amorphous InGaZnO4 with a low mass density of 5.53 g cm⁻³, O atom (bonded to 1 In and 2 Ga; 2.66 Å from the defect) at interstitial H (charge -1; as H on metal; nearest metals In at 1.7 Å, Ga at 2.9 Å, In at 2.9 Å, Ga at 3.4 Å and Ga at 3.5 Å) / DFT-r2SCAN (remark: not checked against measurements; a learned potential made the glass; usually not the lowest form at this charge; includes a lasting rearrangement of the glass; without the cell's charged background, about 0.2 eV higher per unit of positive charge; with the core hole its sign may differ) / initial-state O 1s binding-energy shift (relative to its element's mean in the defect-free film) 0.42 eV / initial-state O 1s binding-energy shift (relative to the same atom without the defect) -0.05 eV